Al<sub>2</sub>PAs in Pmn2<sub>1</sub> was studied in DFT-PBE (remark: doubtful), where its m<sub>e</sub>* equals 0.33 m₀. Within DFT-PBE, ZnMgO<sub>2</sub> in R-3m (+1.5% (0001) biaxial strain) is found to have a m<sub>e</sub>* of 0.26 m₀. Within DFT (r2SCAN), Ga<sub>3</sub>InP<sub>4</sub> in P3m1 is found to have a m<sub>e</sub>* of 0.19 m₀. Within DFT (r2SCAN), CaCO3 in Pnma (-0.8% biaxial strain in the (001) plane) is found to have a m<sub>e</sub>* of 1.29 m₀. Within DFT-PBE, GeSi5N8 in Pm (+2% uniaxial strain along [100]) is found to have a m<sub>e</sub>* of 0.46 m₀. Within mBJ, Al<sub>3</sub>Ga<sub>3</sub>In<sub>2</sub>N<sub>8</sub> in Pm (-3% (001) biaxial strain) is found to have a m<sub>e</sub>* of 0.30 m₀. Within DFT-PBEsol, a freestanding sheet of W<sub>2</sub>SSe<sub>3</sub> (uniaxial strain of -0.8% in the sheet plane, transverse to the shortest primitive vector) (remark: doubtful) is found to have a m<sub>e</sub>* of 0.50 m₀. Within PBE+D3(BJ)+SOC, rubidium tin bromide (RbSnBr<sub>3</sub>) in Pm-3m (-0.5% (111) biaxial strain) (remark: doubtful: the gap is so narrow that the bands may be inverted) is found to have a m<sub>e</sub>* of 0.06 m₀. Within DFT-PBEsol, Ga<sub>4</sub>P<sub>3</sub>As in Cm (remark: doubtful) is found to have a m<sub>e</sub>* of 0.15 m₀. A freestanding sheet of Sn<sub>2</sub>SSe was studied in DFT-PBEsol (remark: doubtful), where its m<sub>e</sub>* equals 0.16 m₀. 24R-SiC in R3m (+2% biaxial strain in the (0001) plane) was studied in GFN1-xTB (tight binding), where its m<sub>e</sub>* equals 0.61 m₀. As measured, unstrained SiC (phase not stated) has an electron mass of 0.6 m_e (mean value). AlGa<sub>4</sub>Sb<sub>5</sub> in I-4 was studied in DFT-PBEsol, where its m<sub>e</sub>* equals 0.02 m₀. Within WC, HfZrPb<sub>2</sub>O<sub>6</sub> in R3m (+1.6% axial strain in the [0001] direction) is found to have a m<sub>e</sub>* of 0.36 m₀. Mg<sub>3</sub>SSe<sub>2</sub> in I-4m2 was studied in revPBE+D3(BJ), where its m<sub>e</sub>* equals 0.22 m₀. Within DFT-PBEsol, O3-sodium cobalt oxide is found to have a m<sub>e</sub>* of 1.08 m₀. Within optB88-vdW, MoWCa<sub>2</sub>O<sub>8</sub> in C2 (-3.6% axial strain in the [010] direction) (remark: doubtful) is found to have a m<sub>e</sub>* of 5.90 m₀.